{"compound": "gaseous COBr2", "system": "name: carbonyl bromide", "method": "ωB97M-V//ωB97X-D3(BJ)", "change in the cation's energy on relaxing from the neutral's geometry (the cation is in loosely held pieces) [eV]": -0.51, "change in the anion's energy on relaxing from the neutral's geometry [eV]": -1.76}
{"compound": "Ce-doped polar orthorhombic Hf0.5Zr0.5O2 (Pca2₁) with Ce on 6.25% of cation sites", "system": "(001) thin film, in-plane biaxial strain -1%, one Hf15Zr15Ce2O64 quasirandom supercell, homogeneous ferroelectric switching along the Pbcm path in which O²⁻ penetrates the cation planes", "method": "DFT (PBEsol)", "remark": "the same calculation in r2SCAN+rVV10 missed its lab check; real films switch at far lower fields", "intrinsic coercive field from the path's steepest slope (forward) [MV/cm]": 17.6, "intrinsic coercive field from the path's steepest slope (backward) [MV/cm]": 17.7}
{"compound": "bare (110) face of RuAl", "system": "C atom (in C2CoNO3; bonded to O and Co) of reacted Co(CO)3(NO) (split into C2CoNO3 (on Al and Ru) and CO (on Ru)), θ = 1.00 nm⁻²", "method": "RPBE ΔSCF on r2SCAN+rVV10 geometries", "remark": "its lab check passed, but had no case like this; other products may be lower", "core-level C 1s binding energy (from the Fermi level, calibrated to one measured line) [eV]": 285.60}
{"compound": "bare TiN(100)", "system": "reaction [C6H4N3]* + Ru(EtCp)2 → EtCp* + [C6H4N3]Ru(EtCp)* (Ru(EtCp)2 = bis(ethylcyclopentadienyl)ruthenium) at a full inhibitor layer of benzotriazole (bound by benzotriazole → C6H4N3* + ½ H2; 5.0 per nm²), less one molecule per cell,, 1.78 nm² cell, gas at 10 Pa", "method": "transition-state theory on r2SCAN+rVV10", "remark": "not checked against measurements; from a constrained structure, not a true saddle; the final products' energy is unknown; with estimated vibrations", "log10 of the net rate per site in s⁻¹, ignoring competing reactions (150 °C)": -103.7, "log10 of the net rate per site in s⁻¹, ignoring competing reactions (250 °C)": -84.1, "log10 of the net rate per site in s⁻¹, ignoring competing reactions (350 °C)": -70.7}
{"compound": "gas-phase reaction Ge(acnac)2 → Ge(acnac) + acnac", "system": "acnac: 4-methylamino-3-penten-2-onato", "method": "ωB97M(2)//PBE0-D3(BJ)", "remark": "not checked against measurements", "bond dissociation enthalpy at 298 K [kJ/mol]": 312.8}
{"compound": "wurtzite GaN", "space_group": "P63mc", "system": "Si on Ga's site next to a vacancy of N, net spin 1 μB at charge +1 and 0 μB at charge 0", "method": "DD-r2SCAN", "remark": "the pair isn't bound at some charges", "mass-weighted displacement ΔQ between the charge states (+1/0) [amu^½ Å]": 4.64, "largest displacement of an atom between the charge states (+1/0) [Å]": 0.31}
{"compound": "InGaZnO4 (amorphous, quench rate = 270 K/ps)", "system": "O atom (of a hydroxyl; neighbours Ga at 1.93 Å (which has 4 O), Zn at 2.00 Å (4 O), Ga at 2.29 Å (5 O); H at 0.968 Å; 0.97 Å from the defect) at interstitial H (charge +1; as a hydroxyl; nearest metals Ga at 2.5 Å, Zn at 2.5 Å, Ga at 2.7 Å, Ga at 3.4 Å and In at 3.4 Å)", "method": "r2SCAN ΔSCF", "remark": "a learned potential made the glass; without the cell's charged background, about 0.2 eV higher per unit of positive charge", "core-level O 1s binding-energy shift (relative to its element's mean in the defect-free film) [eV]": 2.48}
{"compound": "isolated neutral Cu–Xe atom pair", "system": "lowest state found, E(AB) − E(A) − E(B)", "method": "scalar-relativistic LDA", "remark": "not checked against measurements", "interaction energy (0.3 Å apart) [eV]": 9438.7, "interaction energy (0.35 Å apart) [eV]": 6342.8, "interaction energy (0.4 Å apart) [eV]": 4460.5, "interaction energy (0.45 Å apart) [eV]": 3155.8, "interaction energy (0.5 Å apart) [eV]": 2252.1, "interaction energy (0.6 Å apart) [eV]": 1233.3}
{"compound": "perovskite SrTiO3 with 2 Ga substituting for Ti and 1 O vacancy per 8 formula units", "system": "lowest-energy configuration found, zero stress, space group Pm, pseudocubic axes with a ≤ b ≤ c", "method": "DFT (PBEsol)", "remark": "not checked against measurements; its symmetry isn't settled", "lattice constant a [Å]": 3.873, "lattice constant b [Å]": 3.886, "lattice constant c [Å]": 3.893, "volume per formula unit [Å³]": 58.60, "mean bond angle at the anions that join octahedra [degrees]": 171.2}
{"compound": "vapor-phase oxidative addition (OA) step RhCl(CO)2 + CH3CH2I → Rh(C2H5)ClI(CO)2", "method": "transition-state theory with Eckart tunneling on PBE0-D3(BJ)//ωB97X-D3(BJ)", "remark": "the same calculation in ωB97M-V missed its lab check on rates; may be far slower at low pressure; backside and radical paths weren't searched", "log10 of the rate constant in cm³ molecule⁻¹ s⁻¹ (100 °C, high-pressure limit)": -16.4, "log10 of the rate constant in cm³ molecule⁻¹ s⁻¹ (200 °C, high-pressure limit)": -16.2, "log10 of the rate constant in cm³ molecule⁻¹ s⁻¹ (300 °C, high-pressure limit)": -16.0, "log10 of the rate constant in cm³ molecule⁻¹ s⁻¹ (400 °C, high-pressure limit)": -15.8}
{"compound": "RhGe", "space_group": "Pnma", "system": "r2SCAN structure, axes b < a < c", "method": "LAK + Boltzmann transport with a constant relaxation time", "remark": "the same calculation in r2SCAN missed its lab check on Hall coefficients for a constant mean free path; a component's sign depends on the scattering that is assumed; so anisotropic that a polycrystal's value can lie far from the mean", "ordinary weak-field Hall coefficient at 295 K (negative if electron-like) (field along a) [×10⁻¹⁰ m³/C]": 3.14, "ordinary weak-field Hall coefficient at 295 K (negative if electron-like) (field along b) [×10⁻¹⁰ m³/C]": -1.09, "ordinary weak-field Hall coefficient at 295 K (negative if electron-like) (field along c) [×10⁻¹⁰ m³/C]": 3.31, "ordinary weak-field Hall coefficient at 295 K (negative if electron-like) (averaged over directions) [×10⁻¹⁰ m³/C]": 1.79}
{"compound": "non-crystalline In–Ga–Zn oxide with [In]:[Ga]:[Zn] = 2:1:2", "system": "In atom (bonded to 6 O; to 5 O without the defect; 4.00 Å from the defect) at interstitial H (charge -1; as H on metal; nearest metals Zn at 1.6 Å, Ga at 1.8 Å, In at 3.0 Å, Zn at 3.5 Å and In at 3.5 Å)", "method": "DFT (r2SCAN)", "remark": "such values missed their lab check, which had only other elements; a learned potential made the glass; usually not the lowest form at this charge; includes a lasting rearrangement of the glass; the sign means little, as η is near 1", "quadrupole coupling C_Q of ¹¹⁵In [MHz]": 240, "field-gradient asymmetry η": 0.96}
{"compound": "amorphous In-Ga-Zn oxide (In:Ga:Zn = 1:1:2)", "system": "Zn atom (bonded to 5 O at 1.90 to 2.19 Å), defect-free, quenched sample 4", "method": "LAK on r2SCAN geometries", "remark": "such values missed their lab check; a learned potential made the glass", "quadrupole coupling C_Q of ⁶⁷Zn [MHz]": -24.0}
{"compound": "monoclinic ZrO2", "space_group": "P21/c", "system": "Zr_i, charge +1, spin 1/2, about C1 symmetry, nucleus: O with 5 Zr at 2.16 to 2.44 Å and 1 O at 2.45 Å, 2.44 Å from the atom with the most spin", "method": "hybrid DFT (HSE06)", "principal ¹⁷O hyperfine value (smallest in size) [MHz]": -8.41, "principal ¹⁷O hyperfine value (middle in size) [MHz]": -9.65, "principal ¹⁷O hyperfine value (largest in size) [MHz]": -11.6, "core-polarization part of the isotropic ¹⁷O hyperfine coupling [MHz]": -0.20}
{"compound": "one Ru atom on free-standing monolayer 1T-TiS2 with two S vacancies, one in each face and as close as they can be", "method": "rev-vdW-DF2 on r2SCAN+rVV10 geometries", "remark": "not checked against measurements; the empty opening is metastable", "barrier to pass through the sheet from where it lands [eV]": 0.75}
{"compound": "gas-phase dissociation Ru(O2CH)3⁺ → Ru(O2CH)2 + O2CH⁺ (rearranged)", "method": "ωB97M-V//ωB97X-D3(BJ)", "remark": "not checked against measurements", "dissociation energy at 0 K [eV]": 1.64}